Simulation summary

Compound & Theory & Remark & Result \\
\hline
reaction step RhF$_{6}$* + Al(CH$_{3}$CH(CH$_{2}$)CH$_{3}$)2* → RhF$_{5}$* + Al(CH$_{3}$CH(CH$_{2}$)CH$_{3}$)2F* on RhAl(110) with both Al and Rh in the terminating layer & rev-vdW-DF2 & further bonds break past the saddle & Rh-F separation at the saddle point for the dissociating bond 2.67 Å; TS Al···F distance (bond formation) 3.02 Å; magnitude of the imaginary vibrational wavenumber at the saddle point, slab kept rigid 86 cm-1; q$_{ads}$(TS), net Bader charge -1.80 e \\
the reaction RhF2* + H* → RhF* + HF* on Si-terminated MnP-type RhSi(011) (axes b < a < c) & rev-vdW-DF2 & the saddle is only one stage's, and another may be higher; DFT didn't follow the whole path; a reactant or product has no intact minimum & Rh-F separation at the saddle point for the dissociating bond 2.03 Å; TS F···H distance (bond formation) 1.47 Å; magnitude of the imaginary vibrational wavenumber at the saddle point, slab kept rigid 358 cm-1; q$_{ads}$(TS), net Bader charge -1.44 e \\
surface reaction between RhF$_{6}$* and BH$_{2}$* giving RhF$_{5}$* and BH$_{2}$F* on rhodium (111) & rev-vdW-DF2 & further bonds break past the saddle & Rh-F separation at the saddle point for the dissociating bond 2.07 Å; TS F···B distance (bond formation) 1.99 Å; magnitude of the imaginary vibrational wavenumber at the saddle point, slab kept rigid 268 cm-1; q$_{ads}$(TS), net Bader charge -1.04 e; zero-point energy correction to the forward activation energy 0.01 eV \\